First-principles data

According to harmonic transition-state theory on rev-vdW-DF2, the reaction Si3H8* → SiH3SiH2* + SiH3* on Ni/Si-terminated NiSi(111) precovered with 0.6 iPr-dad per nm² (1.54 nm² cell, iPr-dad: 1,4-diisopropyl-1,4-diazabutadiene) (remark: this method missed its lab check on clean surfaces' barriers; a lower path, on which other bonds change too, may exist) has a log10 of the backward rate constant in s⁻¹ (300 °C, per site at unit coverages) of -5.2 and a log10 of the reaction probability per collision from the gas (300 °C, if the layer doesn't block it) of -3.8.
According to harmonic transition-state theory on optB88-vdW//rev-vdW-DF2, the reaction BH3* + F* → BH2* + HF* on Ru(0001) precovered with 11.8 F per nm² (1.02 nm² cell) (remark: the same calculation in rev-vdW-DF2 missed its lab check on clean surfaces' barriers; an adsorbed state may be short-lived; only an estimate, as no saddle converged) has a log10 of the backward rate constant in s⁻¹ (300 °C, per site at unit coverages) of -7.2.